Simulation summary

crystalline germanium (Fd-3m) doped to 1.4×10²¹ cm⁻³ with substitutional antimony (3.12 atomic percent), neutral dopants arranged periodically, fixed undoped r2SCAN cell, without spin-orbit interaction, E_c evaluated at L by TASK on r²SCAN geometries (remark: not checked against measurements) -> E_F − E_C (rigid-band approximation, undoped host at the same electron concentration) 0.564 eV, DOS at the Fermi level in the rigid-band approximation (undoped host, same electron density) 6.5e+21 per eV per cm³
F-43m InAs host with tin incorporated at 3.7% of the indium lattice positions (6.6×10²⁰ cm⁻³), periodically arranged neutral impurities, cell dimensions from r2SCAN+rVV10 for the undoped crystal, no spin-orbit interaction by LAK on r²SCAN geometries (remark: not checked against measurements) -> E_F − E_C (rigid-band approximation, undoped host at the same electron concentration) 1.214 eV, DOS at the Fermi level in the rigid-band approximation (undoped host, same electron density) 3.6e+21 per eV per cm³
3C-SiC (F-43m) with N on 3.12% of the C sites (1.5×10²¹ cm⁻³), periodic array of neutral dopants, at the undoped r2SCAN lattice, no spin-orbit coupling by TASK on r²SCAN geometries (remark: not checked against measurements) -> E_F − E_CBM of the pure host at equal electron concentration with a homogeneous compensating background charge 0.691 eV
SnO₂ (space group P42/mnm) with 1.56% of the O atoms replaced by F (8.6×10²⁰ cm⁻³), periodic dopants in charge state q = 0, undoped lattice parameters from r2SCAN, w/o SOC by r2SCAN (remark: not checked against measurements) -> E_F − E_C (rigid-band approximation, undoped host at the same electron concentration) 1.115 eV, DOS at the Fermi level in the rigid-band approximation (undoped host, same electron density) 1.5e+21 per eV per cm³
In₂O₃:Ta (Ia-3, [Ta] = 9.5×10²⁰ cm⁻³, 3.12% of In sites), charge-neutral periodic doping, site bonded to 6 oxygen atoms, cell fixed to the undoped r2SCAN lattice, dopant site symmetry 2, no spin-orbit interaction by HSE06 on r²SCAN geometries (remark: not checked against measurements; another form is close in energy, and other methods may prefer it) -> E_F − E_CBM 1.693 eV
R3m-phase InGaZnO₄ doped on the Zn site at Sb/(Sb + Zn) = 11.1 at.% (1.4×10²¹ Sb atoms/cm³), non-SOC calculation, crystal with distinct Ga and Zn layers, ordered array of charge-neutral dopants, undoped lattice constants from r2SCAN by r2SCAN (remark: not checked against measurements) -> E_F − E_CBM of the pure host at equal electron concentration with a homogeneous compensating background charge 1.344 eV
R3m-phase InGaZnO₄ doped on the Ga site at Hf/(Hf + Ga) = 25 at.% (3.1×10²¹ Hf atoms/cm³), non-SOC calculation, crystal with distinct Ga and Zn layers, ordered array of charge-neutral dopants, undoped lattice constants from r2SCAN by HSE06 on r²SCAN geometries (remark: not checked against measurements) -> E_F − E_CBM of the pure host at equal electron concentration with a homogeneous compensating background charge 2.116 eV
F-43m InP host with sulfur incorporated at 3.7% of the phosphorus lattice positions (7.3×10²⁰ cm⁻³), periodically arranged neutral impurities, cell dimensions from r2SCAN+rVV10 for the undoped crystal, no spin-orbit interaction by HSE06 on r²SCAN geometries (remark: not checked against measurements; the sampled k-points may miss some valleys) -> E_F − E_CBM of the pure host at equal electron concentration with a homogeneous compensating background charge 1.020 eV
β-Ga₂O₃ (C2/m) containing Ge_Ga defects at 6.3×10²⁰ cm⁻³ (1.67% of all Ga sites), uncharged dopants in a regular array, each next to 4 oxygen atoms, r2SCAN lattice as before doping, mirror-only site symmetry, SOC ignored by r2SCAN (remark: not checked against measurements; another form is close in energy, and other methods may prefer it) -> E_F − E_C (rigid-band approximation, undoped host at the same electron concentration) 0.838 eV, DOS at the Fermi level in the rigid-band approximation (undoped host, same electron density) 1.4e+21 per eV per cm³
c-Ge (Fd-3m) at a substitutional Sb doping level of 6.8×10²⁰ cm⁻³ (atomic fraction 1.56%), neutral dopants arranged periodically, fixed undoped r2SCAN cell, without spin-orbit interaction, E_c evaluated at L by LAK on r²SCAN geometries (remark: not checked against measurements; the sampled k-points may miss some valleys) -> E_F − E_CBM of the pure host at equal electron concentration with a homogeneous compensating background charge 0.374 eV
crystalline Si₃Ge (P-4m2) with 7.5×10²⁰ cm⁻³ of As impurities at 2.08% Si-site occupancy, ordered alloy, periodic array of neutral dopants, site beside 2 Si and 2 Ge, at the undoped r2SCAN lattice, site symmetry mm2, no spin-orbit coupling by r2SCAN (remark: not checked against measurements; another form is close in energy, and other methods may prefer it; the sampled k-points may miss some valleys) -> E_F − E_CBM 0.368 eV
In₂O₃:Nb (Ia-3, [Nb] = 9.5×10²⁰ cm⁻³, 3.12% of In sites), charge-neutral periodic doping, site bonded to 6 oxygen atoms, cell fixed to the undoped r2SCAN lattice, dopant site symmetry 2, no spin-orbit interaction by LAK on r²SCAN geometries (remark: not checked against measurements; another form is close in energy, and other methods may prefer it) -> E_F − E_CBM of the pure host at equal electron concentration with a homogeneous compensating background charge 1.660 eV